DFT results

Crystal  Space group  System  Theory  Longitudinal modulus M passed to AMSET [GPa]
monoclinic ordered Mg0.25Zn0.75Sb  P21  temperature: 900, bands: hse06, carriers: holes, doping: 19  strained cells' stresses (r2SCAN)  89
CsRh5S8  C2/m  temperature: 600, bands: hse06, carriers: holes, doping: 19  strained cells' stresses (r2SCAN)  128
orthorhombic ordered Cd0.5Zn0.5Sb  P212121  temperature: 300, bands: hse06, carriers: electrons, doping: 19  strained cells' stresses (r2SCAN+rVV10)  87
orthorhombic TlCuHfS3  Cmcm  temperature: 900, bands: hse06, carriers: electrons, doping: 19  strained cells' stresses (r2SCAN)  87
monoclinic BiTe2  C2/m  temperature: 600, bands: hse06, carriers: electrons, doping: 19  strained cells' stresses (r2SCAN+rVV10)  39
triclinic Zn11SiSb9As  P1  temperature: 600, bands: hse06, carriers: holes, doping: 19  strained cells' stresses (r2SCAN)  108
Tl2CuCdScTe4  P3m1  temperature: 600, bands: hse06, carriers: holes, doping: 19  strained cells' stresses (r2SCAN)  58
rhombohedral GaGe2AsTe6  R3  temperature: 600, bands: hse06, carriers: holes, doping: 19  strained cells' stresses (r2SCAN+rVV10)  50